With LAK on r2SCAN geometries, we obtain for an O atom (bonded to 2 In and 2 Zn; 3.35 Å from the defect) at an O vacancy holding one H (charge -1; as H on metal; the missing O was bonded to 1 In and 2 Zn; nearest metals Zn at 1.7 Å, Zn at 1.9 Å, In at 2.1 Å, Zn at 3.3 Å and Zn at 3.5 Å) in amorphous ternary oxide containing indium and zinc in a mole ratio of 1 to 1 (remark: such values missed their lab check; a learned potential made the glass; it may ionize in a larger cell; metals trap two of the electrons, and in HSE06 such forms are almost never as stable as charge +1) a ¹⁷O quadrupole coupling C_Q (eQV_zz/h) of -2.36 MHz.
Calculations on the dissociation of adsorbed CH3OH into CH3O* and H* on Ru(0001) bearing 1.3 1,5-cyclooctadiene per nm² (1.59 nm² cell, cod: 1,5-cyclooctadiene) with harmonic transition-state theory on RPBE//rev-vdW-DF2 yield a log10(kf/s⁻¹) at 200 °C of 7.0, a log10(kf/s⁻¹) at 300 °C of 8.0, a log10(kf/s⁻¹) at 400 °C of 8.7 and a log10 of the reverse rate coefficient in s⁻¹ per surface site at 300 °C, for unit coverages of the reacting species of 4.5.
Calculations on the reaction Si(SiH3)4(g) + H* → Si(SiH3)3* + SiH4(g) (exchange with a surface group; the two bonds swap partners) at a surface Si atom on hydrogen-terminated Si(111) surface (in-plane supercell area 1.15 nm²) with transition-state theory on rev-vdW-DF2//r2SCAN+rVV10 (remark: not checked against measurements) yield a log10[k(400 °C)/s⁻¹], starting from the adsorbed state of -6.5, a log10[k(600 °C)/s⁻¹], starting from the adsorbed state of -2.1, a log10[k(800 °C)/s⁻¹], starting from the adsorbed state of 0.7 and a log10[k(1000 °C)/s⁻¹], starting from the adsorbed state of 2.6.
With rev-vdW-DF2//r2SCAN+rVV10, we obtain for the reaction SiCl3* → SiCl2* + Cl* (further dissociation; following Si2Cl6 → SiCl3* + SiCl3*; the grafted Si is bonded to one N of the surface; SiCl3 = trichlorosilyl) on bare beta-Si3N4(0001) (in-plane supercell area 1.50 nm²) (remark: not checked against measurements; other bonds change too; the starting surface has a lower form) a ΔE_rxn of -2.68 eV.
With HSE06 on r2SCAN+rVV10 geometries, we obtain for Sr- and Nb-codoped o-HfO2 (Pca2₁), Sr at 3.12% and Nb at 6.25% of the cation sublattice (zero pressure, single Hf29Nb2SrO64 SQS realization, uniform (no nucleation or domain walls) switching through the tetragonal phase) a computed band-gap energy (at the transition state) of 4.84 eV.
Calculations on F-doped Σ13 (510)[001] symmetric tilt grain boundary in bcc W (solute coverage of one atom per 0.77 nm²) with DFT-r2SCAN (remark: not checked against measurements; the fracture surfaces are metastable) yield a free surface segregation energy E_seg (bulk W substitutional reference, most stable site on either fracture surface, exothermic negative) of -7.24 eV.
Calculations on the band of the C-H stretch of CH3 bonded to N (the lower in wavenumber of 2 such; one mode per cell) at the reacting site after the step SiMe2(NMe2)2 → SiMe2(NMe2)* + NMe2* on bare monoclinic HfO2 (-111) slab (1.3 nm² per periodic cell) with r2SCAN+rVV10 (remark: such values missed their lab check in r2SCAN+rVV10; the product may have lower forms) yield a harmonic vibrational frequency of 3078 cm^-1, a band position with Morse anharmonic correction of 2948 cm^-1 and a ν̃_harm with H replaced by ²H of 2275 cm^-1.
Calculations on a vacant O site with 2 N occupying 2 adjacent O sites, near the amorphous HfO2/amorphous In2O3 interface (within non-crystalline In2O3, 1.3 Å from interface no. 1) with TASK (remark: one site in one model; shallow levels aren't counted; the defect moves or rebonds away from this site; a more oxidized form may be more stable) yield a stable defect charge at EF − EV = 0, with EV that of a-In2O3 of 6 e.
Calculations on the etch step (*Ge)(*GeH)2GeF + H2O(g) → (*GeH)2GeF(OH) + *GeH (H2O breaking the Ge-Ge back bond) on Ge(110), with one H on each top Ge atom (1.36 nm² cell) with transition-state theory on HSE06-D3(BJ)//r2SCAN+rVV10 (remark: r2SCAN+rVV10 missed its lab check on barriers) yield a log10 of the forward rate per vacant site (s⁻¹) from the gas at a reactant partial pressure of 1 Torr and 25 °C of -18.0, a log10 of the forward rate per vacant site (s⁻¹) from the gas at a reactant partial pressure of 1 Torr and 250 °C of -9.3, a log10 of the forward rate per vacant site (s⁻¹) from the gas at a reactant partial pressure of 1 Torr and 600 °C of -4.5, a log base 10 of the per-second reaction rate constant of the adsorbed species at 25 °C of -12.9 and a log base 10 of the per-second reaction rate constant of the adsorbed species at 250 °C of -2.7.
With r2SCAN+rVV10, we obtain for amorphous Si2N2O functionalized with 1.7 NH2, 3.4 OH and 3.4 NH nm⁻², plus 3.4 adsorbed HCl nm⁻² (1.18 nm² slab cell) (remark: a rebuilt layer, which a real surface needn't reach; one patch of a glass that a learned potential made; the starting surface has a lower form) a q_N from Bader analysis before modification, averaged over surface N that will bond to 1 added H of -1.98 e, a mean atoms-in-molecules (AIM) Bader charge after the modification for surface N having 1 added H in its coordination shell of -1.75 e, a mean N–Si back-bond length before modification, for back bonds that stay intact, surface N bonded to 1 of the added H of 1.761 Å and a mean d(N–Si) of intact back bonds, post-modification, surface N with 1 added H of 1.731 Å.
Calculations on SiH2I2* scission to SiH2I* + I* on Si-terminated IrSi (011) (axis convention b < a < c) precovered by 8.9 Cl nm⁻² (slab cell with a surface area of 1.57 nm²) with RPBE//rev-vdW-DF2 (remark: not checked against measurements; it may split as it lands) yield a reaction energy for separately adsorbed reactants and products of 0.62 eV.
With LAK on r2SCAN geometries, we obtain for an O atom (bonded to 2 In and 2 Zn at 2.01 to 2.20 Å) in amorphous phase of In-Ga-Zn-O with 10:1:1 cation stoichiometry (pristine structure from quench run 6) (remark: such values missed their lab check; a learned potential made the glass; the sign means little, as η is near 1) a ¹⁷O quadrupole coupling C_Q (eQV_zz/h) of 2.28 MHz.
With HSE06 on r2SCAN geometries, we obtain for S on the As sublattice at the Ga-terminated core of the Frank partial dislocation of vacancy character in GaAs (gallium arsenide) (F-43m, #216) (Burgers vector b = 1/3⟨111⟩, dislocation line ∥ ⟨110⟩, stacking fault plane (111), most stable core found, defect spacing along the line 16.0 Å) (remark: the same calculation in r2SCAN missed its lab check in Si; includes the potential of a charged line, which depends on the cell) a segregation energy to the dislocation for charge state +1, sign chosen so that positive means attraction of 0.45 eV.
Calculations on a Ti monomer on bare MgO(100) with transition-state theory on PBEsol with r2SCAN+rVV10's prefactor (remark: the same calculation in r2SCAN+rVV10 missed its lab check on barriers) yield a site-to-site jump frequency per path along the easiest direction at 25 °C of 0.62 s⁻¹, a site-to-site jump frequency per path along the easiest direction at 100 °C of 160 s⁻¹, a site-to-site jump frequency per path along the easiest direction at 250 °C of 90000 s⁻¹ and a site-to-site jump frequency per path along the easiest direction at 400 °C of 3e+06 s⁻¹.
Calculations on Rh diffusion by exchange with a vacancy in TiC (titanium carbide) (Fm-3m, #225) (substitutional on the Ti site, paired with V_Ti) with RPBE on r2SCAN geometries (remark: not checked against measurements) yield a binding energy of the solute–vacancy pair (positive values mean binding) of 0.87 eV.
With r2SCAN + one-dimensional multiphonon theory with HSE06 coupling, we obtain for a C-on-O substitution in m-zirconia (O site with Zr coordination number 4 and average bond distance 2.21 Å, supercell moment 1 μB for charge +1, 0 μB for charge 0, metastable atomic arrangement for charge +1) (remark: one charge is never the lowest (negative U); the host also self-traps holes; depends on where the coupling is taken; such values missed their lab check badly, and real capture can be far faster) a direct MPE hole capture cross section at 300 K (initial charge 0) of 6.5e-20 cm².
With HSE06 ΔSCF on r2SCAN+rVV10 geometries, we obtain for an F atom (bonded to Al of the surface; accepting an H bond from O) of reacted HF (split into F (on Al) and H2O (with OH from the slab, with no bond to the surface)) on hydroxylated α-Al2O3(0001) (5.1 terminal OH/nm², 5.1 bridging OH/nm²) (0.73 nm⁻² coverage) (remark: not checked against measurements; other products may be lower) a chemical shift ΔEb of the fluorine 1s binding energy relative to fluorine bonded to hydrogen in HF vapour of -3.33 eV.
Calculations on decomposition of adsorbed NH2NH to adsorbed NH2 and adsorbed NH on the Ni(111) surface with rev-vdW-DF2 (remark: not checked against measurements) yield a reaction energy for separately adsorbed reactants and products of -1.31 eV.
With DD-RSH-CAM, we obtain for a Zr-on-Al substitution in ordered In0.25Al0.75As (P-43m, #215) (ordered alloy) (remark: less sure for a partly filled d or f shell; a lower state may be missing; a charge may not be stable; this method missed its lab check) an ε(−1/0) − Ev of 2.20 eV and an Ec − ε(−1/0) of 0.06 eV.
Calculations on the N interstitial in stibnite (antimony trisulfide) with r2SCAN+rVV10 with HSE06 band edges (remark: a lower state may be missing; a further charge may be stable) yield a highest stable charge q of 5 e and a q_min (lowest stable charge state) of -3 e.
Calculations on N-vacancy defect near the interface between Al2SiO5 and GaN(0001) (GaN side of interface 2, the N-face (000-1) of GaN facing Al2SiO5, 3.5 Å in, 4 Ga neighbours) with DFT-HSE06 (remark: one site in one model) yield a net spin moment of the cell at charge 0 of 1 Bohr magnetons, a shortest Ga–Ga internuclear distance across the vacancy with defect charge q = 0 of 2.93 Å and a Hirshfeld spin on the main spin-bearing atom, Ga, q = 0 of 0.16 Bohr magnetons.
With harmonic transition-state theory on rev-vdW-DF2, we obtain for the reaction AlCl3* → AlCl2* + Cl* on Al-terminated RuAl(100) precovered with 11.2 CO per nm² (1.07 nm² cell) (remark: this method missed its lab check on clean surfaces' barriers; it may split as it lands; the saddle has no imaginary mode on a rigid slab; the layer rearranges into a higher form than its reference, and a lower one may exist; may be too fast, as any rise to the separated fragments isn't counted) a log10(kf/s⁻¹) at 200 °C of -6.2, a log10(kf/s⁻¹) at 300 °C of -3.4 and a log10(kf/s⁻¹) at 400 °C of -1.4.
With PBEsol on HSE06 geometries, we obtain for Si on In's site next to Zn on In's site in bixbyite In2O3 (Ia-3) (charge +1, spin 1/2, on the In site with 6 O at a mean 2.19 Å and the In site with 6 O at a mean 2.19 Å, about C1 symmetry, nucleus: Zn with 5 O at 2.03 to 2.21 Å, part of the defect, 4.54 Å from the atom with the most spin) (remark: a lower, rearranged state exists) a CQ(⁶⁷Zn) of -15.4 MHz and a spin density integrated over the atom's Voronoi cell of 0.000 electrons.
Calculations on a Fe-on-Hf substitution in HfSiO4 (hafnium silicate) (I4_1/amd, #141) (charge +1, spin 7/2, about C1 symmetry, nucleus: O with 1 Si at 1.61 Å and 1 Hf at 2.20 Å, 2.43 Å from the atom with the most spin) with DD-PBE0 on HSE06 geometries yield an isotropic ¹⁷O hyperfine constant A_iso of -12.2 MHz, an A_dip(¹⁷O) (A∥ = A_iso + 2A_dip) of -7.32 MHz, a nuclear quadrupole coupling constant of ¹⁷O of 4.89 MHz and a spin density integrated over the atom's Voronoi cell of 0.367 electrons.
With r2SCAN-D4//ωB97X-D3(BJ), we obtain for the gas-phase ligand exchange Mo(CH2CHCH2)Cp(CO)2 + Al(CH3)2Cl → MoCpCl(CO)2 + Al(CH2CHCH2)(CH3)2 (remark: not checked against measurements; one step's saddle wasn't found in DFT) a singlet TS enthalpy at 298 K with respect to the isolated reactants (step 1 of 2) of 92.7 kJ/mol.
Calculations on gaseous YCp2H (name: bis(cyclopentadienyl)hydridoyttrium) with binary-encounter-Bethe (BEB) theory on Hartree-Fock orbitals with an ωB97M-V threshold (remark: not checked against measurements) yield a total EI cross section (70 eV) of 26.2 Å², a total EI cross section (100 eV) of 25.3 Å², a total EI cross section (200 eV) of 19.9 Å², a total EI cross section (500 eV) of 11.6 Å² and a total EI cross section (1000 eV) of 6.99 Å².
Calculations on an Os-on-Pd substitution in Pd2Si (palladium silicide) (P-62m, #189) (most stable of the symmetry-inequivalent sites) with RPBE on r2SCAN geometries (remark: not checked against measurements) yield a dissolution energy of Os with elemental bulk Os and Pd as reference states of 1.45 eV.
Calculations on a Ga atom (with a share of the trapped electrons; neighbours O at 1.82, 1.87 and 1.94 Å; nearest metal In at 2.59 Å; 2.11 Å from the defect) at an O vacancy holding one H (charge -1; as H on metal; the missing O was bonded to 2 In, 1 Ga and 1 Zn; nearest metals Zn at 2.0 Å, Ga at 2.1 Å, In at 2.3 Å, In at 2.5 Å and In at 3.2 Å) in amorphous In-Ga-Zn oxide (In:Ga:Zn = 3:1:1) with DFT-r2SCAN (remark: not checked against measurements; a learned potential made the glass; it may ionize in a larger cell; metals trap two of the electrons, and in HSE06 such forms are almost never as stable as charge +1; without the cell's charged background, about 0.2 eV higher per unit of positive charge; with the core hole its sign may differ) yield an initial-state Ga 1s binding energy relative to the average for gallium in the defect-free film of -0.32 eV and a ΔEB(Ga 1s, initial state) with respect to the same site in the defect-free cell of -0.06 eV.
With PBE0-D3(BJ)/SMD//B3LYP-D4, we obtain for H3PO4-mediated Ti–O bond scission in the TiO2 model cluster Ti(OH)3-OTi(OH)3 in water (no additional explicit H2O molecules, 1 mol/L etchant, path in which the incoming group first binds to the metal) (remark: this method missed its lab check; the change with temperature is unreliable; the metal has fewer neighbors than in many solids, so may react far more easily than its film; the metal may hold too few waters; ωB97M-V's barriers on metals are below measured ones; forms with a further bridge, which can be much lower, were left out) a log10 k (Eyring, per bond, k in s⁻¹, 80 °C, 1 M etchant) of 3.6 and a log10 k (Eyring, per bond, k in s⁻¹, 160 °C, 1 M etchant) of 5.1.
Calculations on random substitution of tantalum by ruthenium in Ta (tantalum) (Im-3m, #229) (defect-to-lattice-site ratio 3.0:100) with r2SCAN on PBEsol geometries yield an approximate relative contribution of tantalum to the PDOS at EF of 98 % and an approximate relative contribution of ruthenium to the PDOS at EF of 2 %.
Calculations on the reaction NH3(g) → NH2* + H* (dissociative adsorption; NH2 goes to the Ga atom and H to the N atom) at two bonded surface atoms (bare Ga and bare N) on bare GaN (10-10) slab subjected to −1.5% in-plane strain (in-plane supercell area 1.28 nm²) with RPBE//r2SCAN+rVV10 (remark: not checked against measurements; a state may be no true minimum) yield a reaction energy ΔE, separated reactants → product of -1.38 eV.
With LAK on r2SCAN geometries, we obtain for an O atom (bonded to 4 In; to 4 In and 1 Ga without the defect; 2.66 Å from the defect) at an O vacancy (charge +2; the missing O was bonded to 4 In; nearest metals In at 1.8 Å, In at 2.3 Å, In at 2.5 Å, In at 2.8 Å and Ga at 3.5 Å) in amorphous ternary oxide containing indium and gallium in a mole ratio of 2 to 1 (remark: such values missed their lab check; a learned potential made the glass; includes a lasting rearrangement of the glass; the sign means little, as η is near 1) a ¹⁷O quadrupole coupling C_Q (eQV_zz/h) of 2.82 MHz.